Calculated properties

According to r2SCAN+rVV10 with HSE06 band edges, Dy<sub>Rb</sub> in rhombohedral rubidium dysprosium sulfide RbDyS<sub>2</sub> (R-3m, no. 166) (remark: further charges may be stable) has a unpaired electrons outside 4f shells (charge +2) of 0.00 and a unpaired electrons outside 4f shells (charge +1) of 1.

According to r2SCAN, the (112) surface plane of tetragonal AgCu<sub>2</sub>PS<sub>4</sub> (I-42m, no. 121) (terminated by S over AgCu<sub>2</sub>P, from the bulk band edges) has an electron affinity of 4.20 eV.

At the r2SCAN level, the (001) surface plane of tetragonal NaLi<sub>3</sub>(NH<sub>2</sub>)<sub>4</sub> (I-4, no. 82) (terminated by a half layer of Na over 2 H, from the bulk band edges) shows an electron affinity of 1.03 eV.

At the r2SCAN with HSE06 band edges level, F<sub>O</sub> in monoclinic BaHI<sub>3</sub>O<sub>9</sub> (P2<sub>1</sub>/c, no. 14) (Wyckoff 4e, x = 0.34, y = 0.7, z = 0.74, equilibrated with the competing phases the compound would decompose into) shows a formation energy with Fermi level at valence band top (charge +1) of -1.36 eV, a formation energy with Fermi level at valence band top (charge 0) of 1.57 eV and a formation energy with Fermi level at valence band top (charge -1) of 4.02 eV.

At the r2SCAN+rVV10 with HSE06 band edges level, F<sub>Te</sub> in tetragonal magnesium mercury cadmium telluride MgHg<sub>2</sub>CdTe<sub>4</sub> (I-42m, no. 121) (under the most favorable growth conditions for the defect) shows a formation energy with Fermi level at valence band top (charge +1) of 1.24 eV, a formation energy with Fermi level at valence band top (charge -1) of 3.03 eV, a formation energy with Fermi level at valence band top (charge -2) of 4.68 eV and a formation energy with Fermi level at valence band top (charge -3) of 5.77 eV.

At the HSE06 level, Ho on Ca's site in SrCa3Ge2 (Pmc21) (site 2a at 0 0.33 0.37) (remark: 4f levels left out) shows a transition level above valence band (+1/0) of 0.82 eV and a transition level below conduction band (+1/0) of 0.00 eV.

According to r2SCAN with HSE06 band edges, Ge<sub>B</sub> in tetragonal LiGeBO<sub>4</sub> (I-4, no. 82) has a transition level above valence band (+1/-1) of 4.72 eV and a transition level below conduction band (+1/-1) of 2.06 eV.

According to r2SCAN+rVV10 with HSE06 band edges, Pm<sub>Sr</sub> in orthorhombic strontium tin sulfide Sr<sub>2</sub>SnS<sub>4</sub> (Ama2, no. 40) (4a position (0, 0, 0), optimal growth conditions for forming this defect) has a formation energy with Fermi level at valence band top (charge +1) of -1.50 eV and a formation energy with Fermi level at valence band top (charge -1) of 3.77 eV.

According to r2SCAN with HSE06 band edges, Cu<sub>i</sub> in ReO3-type scandium fluoride (remark: further charges may be stable) has an emission width at 300 K (electron capture at charge +2) of 0.83 eV.

According to r2SCAN, the (10-11) surface plane of hexagonal intermetallic LaMgCu<sub>2</sub> (P6<sub>3</sub>/mmc, no. 194) (terminated by Mg over La and, on the other side, terminated by La over Cu) has a mean surface energy of 1.17 J/m² and a mean tensile surface stress averaged over directions of 1.3 N/m.

At the r2SCAN level, the (21-34) surface of KTlO2 (R-3m) (ending in KTlO2 over KTlO2) shows an outer atoms move out from slab middle (O) of 0.05 Å, an outer atoms move out from slab middle (K) of 0.28 Å and an outer atoms move out from slab middle (Tl) of -0.11 Å.

According to r2SCAN+rVV10, the (11-1) surface of MgAu2F8 (C2/m) (ending in F over F, Au (out of AuF), F (out of AuF), F and Mg) has an outer atoms move out from slab middle (F) of -2.42 Å.